Computed values

1. KBrCl₆ (space group C2/m, #12): HSE06 calculated band gap 3.19 eV